formula, symmetry, case, functional, remark, result
monoclinic Li2CoSnS4, #7, "sodium incorporated on the lithium sublattice (site 2 of 2), 1/8 substitution", PBEsol+DMFT, -, largest paramagnetic-state d-shell local moment at long times 2.785 μB; largest unscreened (instantaneous) d-shell local moment 2.834 μB
Zr6AuAg, I4/mmm, "neutral Zr vacancy (next to 12 Zr), 32-atom cell, from the pure elements", GGA-PBEsol, -, E_form 3.12 eV
monoclinic Sn3PtS4Se4, #6, "neutral interstitial oxygen, 24-atom supercell, elemental reference states", GGA-PBEsol, doubtful: it includes the strain energy of another functional's geometry, E_form -0.91 eV
hexagonal Ti4GaAlN2 (11-20), #187, 4.5 Å thick film, HSE, doubtful: it includes the strain energy of another functional's geometry, E_surf 2.29 J/m^2